Formula; Case; Functional; Remark; Result
tetragonal (P42/nmc) HfO2 with Er on 6.25% of the cation sites and compensating vacancies on 1.56% of the O sites; clamped to the polar phase's (111) plane at +2% biaxial strain, in its own lowest orientation, one quasi-random Hf30Er2O63 cell; r2SCAN+rVV10; the tetragonal cell is distorted, and is tetragonal only on average; "effective coordination number of Er 7.5; mean bond length of Er 2.317 Å; effective coordination number of Hf 6.5; mean bond length of Hf 2.132 Å; effective coordination number of O 3.4; mean bond length of O 2.142 Å"
erbium-doped HfO2, monoclinic P21/c polymorph, 6.25% cation-site substitution, 1.56% of O sites vacant as compensation; stress-free, one quasi-random Hf30Er2O63 cell; r2SCAN+rVV10; -; "effective coordination number of Er 6.8; mean bond length of Er 2.256 Å; effective coordination number of Hf 6.6; mean bond length of Hf 2.123 Å; effective coordination number of O 3.4; mean bond length of O 2.129 Å"
TiO2:Er,Ta (rutile, 1 Er_Ti + 1 Ta_Ti in 8 f.u.); lowest arrangement found, stress-free, space group Cm; r2SCAN+rVV10; not checked against measurements; "effective coordination number of Er 6; largest displacement of Er from its ideal site 0.01 Å; mean bond length of Ta 1.980 Å; shortest bond of Ta 1.943 Å; effective coordination number of Ta 5.9; largest displacement of Ta from its ideal site 0.09 Å"
Er-doped tetragonal (P42/nmc) Hf0.5Zr0.5O2 with Er on 6.25% of cation sites and compensating vacancies on 1.56% of O sites; clamped to the polar phase's (001) plane at +2% biaxial strain, in its own lowest orientation, one quasi-random Hf15Zr15Er2O63 cell; r2SCAN+rVV10; the tetragonal cell is distorted, and is tetragonal only on average; "effective coordination number of Er 6.7; mean bond length of Er 2.263 Å; effective coordination number of Hf 6.4; mean bond length of Hf 2.115 Å; effective coordination number of Zr 6.4; mean bond length of Zr 2.129 Å"
erbium-doped ZrO2, monoclinic P21/c polymorph, 12.5% cation-site substitution, 3.12% of O sites vacant as compensation; stress-free, one quasi-random Zr28Er4O62 cell; r2SCAN+rVV10; -; "effective coordination number of Er 6.6; mean bond length of Er 2.269 Å; effective coordination number of Zr 6.5; mean bond length of Zr 2.135 Å; effective coordination number of O 3.4; mean bond length of O 2.147 Å"